First-principles data

We ran DFT-PBEsol on Ag5CuSn2 [Pmm2] (uniaxially strained by -3% along [100]) and found that its longest distance from Cu to its first shell of neighbours is 3.049 Å and its mean transverse strain is 1.292 %.
When Pd2Au3Cu2Si3 [P2/m] (-1.6% uniaxial strain along [010]) is calculated with DFT-PBEsol, the longest distance from Cu to its first shell of neighbours is 2.792 Å and the mean transverse strain is 0.693 %.
We ran DFT (r2SCAN) on AgCuPdSn [Pm] (ε_biax = -2.4% in the (100) plane) and found that its longest distance from Cu to its first shell of neighbours is 3.179 Å and its strain normal to the (100) plane is 3.338 %.
We ran DFT-PBEsol on CuCrHfSe4 [P2/m] (+1% uniaxial strain along [001]) and found that its longest distance from Cu to its first shell of neighbours is 2.649 Å and its mean transverse strain is -0.292 %.
We ran DFT-PBEsol on CuAgInSn [P3m1] (ε_biax = +2% in the (10-10) plane) (remark: doubtful) and found that its longest distance from Cu to its first shell of neighbours is 2.725 Å.
We ran DFT-PBEsol on Ag2CuSn [Pmn21] (12 GPa) and found that its longest distance from Cu to its first shell of neighbours is 2.839 Å and its change in volume is -8.361 %.
We ran DFT-PBEsol on Cu4In3AlO8 [C2/m] (ε_biax = -1.5% in the (001) plane) and found that its longest distance from Cu to its first shell of neighbours is 1.844 Å and its strain normal to the (001) plane is 1.520 %.
We ran DFT (r2SCAN) on Ni3Cu3Sn2 [Pm] (uniaxially strained by -2% along [100]) and found that its longest distance from Cu to its first shell of neighbours is 2.772 Å and its mean transverse strain is 0.760 %.
When Pd3AuCu4 [Pmm2] is calculated with DFT-PBEsol, the longest distance from Cu to its first shell of neighbours is 2.716 Å.
We ran DFT-PBEsol on CoCu [Pmm2] (ε_biax = +1.5% in the (001) plane) and found that its longest distance from Cu to its first shell of neighbours is 2.552 Å and its strain normal to the (001) plane is -1.177 %.
We ran DFT (r2SCAN) on Cu2ScAlO4 [C2/m] (uniaxially strained by +1% along [010]) and found that its longest distance from Cu to its first shell of neighbours is 1.847 Å and its mean transverse strain is -0.194 %.
When AgCu7O4 [P2/m] (+1.5% biaxial strain in the (010) plane) is calculated with DFT-PBEsol, the longest distance from Cu to its first shell of neighbours is 1.859 Å and the strain normal to the (010) plane is -2.523 %.
We ran DFT-PBEsol on Co3Ni3Cu2 [Pmm2] and found that its longest distance from Cu to its first shell of neighbours is 2.524 Å.
When příbramite (copper antimony diselenide) (ε_biax = -3% in the (010) plane) is calculated with DFT-PBE, the longest distance from Cu to its first shell of neighbours is 2.429 Å and the strain normal to the (010) plane is 2.335 %.
When ScCu2InO4 [C2/m] (+2% uniaxial strain along [001]) is calculated with DFT-PBEsol (remark: doubtful), the longest distance from Cu to its first shell of neighbours is 1.823 Å.
We ran DFT-PBEsol on CuGaW2O8 [P2] (ε_biax = -1.5% in the (100) plane) and found that its longest distance from Cu to its first shell of neighbours is 2.169 Å and its strain normal to the (100) plane is 1.575 %.
We ran DFT-PBE on CoCuSi2 [Pmn21] (ε_biax = -1.5% in the (100) plane) and found that its longest distance from Cu to its first shell of neighbours is 2.708 Å.
We ran DFT (r2SCAN) on Cu3Se2 [Cmm2] (ε_biax = -3.6% in the (001) plane) and found that its longest distance from Cu to its first shell of neighbours is 2.575 Å and its strain normal to the (001) plane is 4.754 %.
When lithium cuprate [C2/c] (uniaxially strained by -0.5% along [100]) is calculated with DFT (LDA), the longest distance from Cu to its first shell of neighbours is 1.816 Å.
We ran DFT-PBEsol on mohite (dicopper tin trisulfide) (ε_biax = +1% in the (001) plane) and found that its longest distance from Cu to its first shell of neighbours is 2.311 Å and its strain normal to the (001) plane is -0.801 %.
When CuSbBr4 [P2/m] (4 GPa) is calculated with DFT (LDA), the longest distance from Cu to its first shell of neighbours is 2.522 Å and the change in volume is -8.254 %.
When CuGe2N3 [Cmc21] (-2.4% biaxial strain in the (001) plane) is calculated with DFT-PBE, the longest distance from Cu to its first shell of neighbours is 2.124 Å and the strain normal to the (001) plane is 1.386 %.
When CoNi2Cu3 [Pmmm] is calculated with DFT-PBE, the longest distance from Cu to its first shell of neighbours is 2.606 Å.
When AuCuSn2 [Imm2] (uniaxially strained by -1.5% along [010]) is calculated with DFT-PBEsol, the longest distance from Cu to its first shell of neighbours is 2.832 Å and the mean transverse strain is 0.428 %.
We ran DFT-PBEsol on Cu3TaAs2I2 [Cmm2] (-1.5% biaxial strain in the (010) plane) (remark: doubtful) and found that its longest distance from Cu to its first shell of neighbours is 2.978 Å.
We ran DFT (r2SCAN) on PdCu5Sn2 [Pm] (uniaxially strained by -0.5% along [100]) and found that its longest distance from Cu to its first shell of neighbours is 2.918 Å and its mean transverse strain is 0.172 %.
We ran DFT-PBEsol on Co5Cu3 [Fmm2] and found that its longest distance from Cu to its first shell of neighbours is 2.513 Å.
We ran DFT-PBE on Ni2Ag3Cu2Ga [Pmmm] (ε_biax = -3% in the (001) plane) and found that its longest distance from Cu to its first shell of neighbours is 2.754 Å.
We ran DFT-PBEsol on Cu6AlGa [Pmm2] (15 GPa) and found that its longest distance from Cu to its first shell of neighbours is 2.515 Å and its change in volume is -7.851 %.
When RhCu [Cmmm] (6 GPa) is calculated with DFT (r2SCAN), the longest distance from Cu to its first shell of neighbours is 2.672 Å and the change in volume is -2.689 %.
We ran DFT-PBE on RuCoCuAl3 [Amm2] and found that its longest distance from Cu to its first shell of neighbours is 3.006 Å.
When AgCu3Ni2Sn2 [Amm2] (16 GPa) is calculated with DFT-PBE, the longest distance from Cu to its first shell of neighbours is 2.806 Å and the change in volume is -9.860 %.